Bi4Nb3Ta (C2, #5) by r²SCAN (remark: doubtful: it includes the strain energy of another functional's geometry) => formation energy per atom 0.34 eV atom⁻¹
CdZn4O5 (R3m) by BLYP (remark: doubtful: it includes the strain energy of another functional's geometry) => formation energy per atom -1.52 eV atom⁻¹
BiSrSe2F, freestanding sheet by GGA-PBEsol => formation energy per atom -1.73 eV atom⁻¹
HfWZrC3 (P3m1, #156) by r²SCAN (remark: doubtful: it includes the strain energy of another functional's geometry) => formation energy per atom -0.73 eV atom⁻¹
CuPt-ordered In2PAs by PBEsol+D3(BJ) => formation energy per atom -0.13 eV atom⁻¹
Ni3Tm2B6 (Cmmm, #65) by GGA-PBE => formation energy per atom -0.59 eV atom⁻¹
IrRhAl6 (P-6m2) by vdW-DF-cx (remark: doubtful: it includes the strain energy of another functional's geometry) => formation energy per atom -0.50 eV atom⁻¹
Y6ZnSiN8 (Pm, #6) by WC => formation energy per atom -1.61 eV atom⁻¹